First-principles data

We ran harmonic transition-state theory on r²SCAN+rVV10//rev-vdW-DF2 on the reaction Mo((CH3)3CN)2(N(CH3)2)* → Mo((CH3)3CN)2* + N(CH3)2* on Mo(111) (remark: the same calculation in rev-vdW-DF2 missed its lab check on barriers) and found that its decadic logarithm of the forward rate coefficient in s⁻¹ at 200 °C is 12.6, its decadic logarithm of the forward rate coefficient in s⁻¹ at 300 °C is 12.7, its decadic logarithm of the forward rate coefficient in s⁻¹ at 400 °C is 12.8 and its log₁₀(k_−1/s⁻¹), reverse step, per site with θ = 1 for each reacting adsorbate, T = 300 °C is 2.3.
We ran r2SCAN on polar orthorhombic (Pca21) HfO2 with Zr on 50% of the cation sites, with the dopants filling adjacent cation planes in turn, normal to the polar phase's c axis (stress-free, Hf16Zr16O64 cell, uniform polarization reversal with the polar and spacer layers swapping roles) (remark: not checked against measurements; another path to the same state is lower) and found that its ferroelectric switching energy barrier is 66.7 meV per formula unit.
When CH₃O(a) → CH₃(a) + O(a) on the Ni(111) facet is calculated with optB88-vdW//rev-vdW-DF2 (remark: the same calculation in rev-vdW-DF2 missed its lab check), the barrier height from the adsorbed reactant to the transition state is 1.31 eV.
We ran ωB97M-V/SMD//B3LYP-D4 with no outer waters on [Ti(H₂PO₂)(OH)₃(H₂O)₂] (solvent: water) (distorted octahedral, singlet, ligand bound by 1 O; ligand, in any protonation state: hypophosphite) and found that its Ti partial atomic charge (IAO) is 1.48 e, its intrinsic atomic orbital (IAO) charge of the H₂PO₂ ligand is -0.58 e, its mean IAO charge of the hydroxo ligands is -0.38 e, its IAO charge per coordinated H2O (avg.) is 0.11 e and its max q_IAO(H) is 0.433 e.
When a native arsenic interstitial in GaAs (lowest-energy configuration for each charge state) is calculated with HSE06, the lowest principal elastic dipole moment at charge 0 (positive sign: defect expands the lattice) is 6.4 eV, the intermediate eigenvalue of the elastic dipole tensor in charge state 0 (positive for lattice expansion) is 11.6 eV and the largest principal value of the elastic dipole tensor in charge state 0 (positive for lattice expansion) is 17.6 eV.
We ran r²SCAN+rVV10//rev-vdW-DF2 on the sublimation Ga2(hmds)2(Me)2(NH2)2(s) → Ga2(hmds)2(Me)2(NH2)2(g) (molecular crystal in the P21/c structure, primitive cell of 2 formula units) (remark: the same calculation in rev-vdW-DF2 missed its lab check on differences between like compounds) and found that its static sublimation energy without vibrational contributions is 155.5 kJ mol⁻¹ and its sublimation enthalpy at 298 K from the static energy with a −2RT correction is 150.5 kJ mol⁻¹.
When Ti substituting for Sc at the Σ5 (310)[001] symmetric tilt grain boundary in L12 Al3Sc (one solute atom per 1.06 nm²) is calculated with PBEsol (remark: not checked against measurements), the E_seg,min (from a substitutional site in bulk Al₃Sc, negative if bound) is -0.24 eV.
We ran r2SCAN on an O atom (bonded to 1 Ga and 2 Zn; to 1 In, 1 Ga and 1 Zn without the defect; 2.22 Å from the defect) at an O vacancy (charge 0; the missing O was bonded to 1 In, 1 Ga and 2 Zn; nearest metals Ga at 1.5 Å, In at 2.0 Å, Zn at 2.1 Å, Zn at 2.8 Å and Zn at 2.9 Å) in amorphous indium gallium zinc oxide with an atomic ratio of In:Ga:Zn = 5:1:6 (remark: such values missed their lab check; a learned potential made the glass) and found that its ¹⁷O quadrupolar coupling constant C_Q is 4.44 MHz and its quadrupolar asymmetry parameter η_Q is 0.71.
We ran r²SCAN on r²SCAN+rVV10 geometries on the reaction Si-C + H2O → Si-OH + H-C of one molecule with one Si-C bond in amorphous Si₂₈B₂₄N₅₄C₈H₁₀ cell representing SiBCN with 8 at.% H (at one 1.97 Å bond picked for a low product, with the attacked Si bonded to 3 N and 1 C, and the leaving C to 4 Si at angles of 94°, 115° and 116° to the bond) (remark: the same calculation in r2SCAN+rVV10 missed its lab check on reaction energies; the glass is a bond-switching model; other bonds change too; this glass's gap and easiest reactions may be those of defects; the molecule splits at another bond first) and found that its E(product) − E(empty glass) − E(free molecule) is -1.38 eV.
When SiH₂I₂(a) → SiH₂I(a) + I(a) on the Cu(111) facet is calculated with harmonic transition-state theory on rev-vdW-DF2 (remark: this method missed its lab check on barriers; it probably has a faster way to split), the log₁₀(k_−1/s⁻¹), reverse step, per site with θ = 1 for each reacting adsorbate, T = 300 °C is 11.1 and the log₁₀ of the surface reaction probability per collision from the gas phase at 300 °C is 0.0.
When the reaction Si(nBu)(OH)3 → C4H11O3Si* + H* (by O-H scission; Si(nBu)(OH)3 = butyltrihydroxysilane) on amorphous Al₂O₃ with 7.2×10¹⁴ OH/cm² (10 Pa gas pressure, 1.11 nm² cell) is calculated with transition-state theory on ωB97M-V//r²SCAN+rVV10 (remark: r2SCAN+rVV10 missed its lab check on sticking probabilities; crowded by its periodic images; one patch of a glass that a learned potential made; the slab has a lower form), the log10 of the first-order rate constant for reaction of the adsorbed species, in s⁻¹, at 250 °C is 7.9.
We ran DD-PBE0 on Cl on O's site in amorphous InGaZnO4 of low density (4.75 g/cm³) (at an O site originally bonded to Ga at 1.81 Å, In at 2.05 Å, In at 2.21 Å, Fermi level at the conduction band minimum, against ½Cl2 and ½O2) (remark: a learned potential made the glass; not checked against measurements; one site in one model; may include the glass's own relaxation; the ion has left its site, so it's more like an interstitial near a neutral vacancy) and found that its formation energy of the defect in the -1 charge state is 0.62 eV.